According to r2SCAN, FrRbRaSrBi2 in Pmc21 has a magnetic moment per atom of 0.00 Bohr magnetons per atom.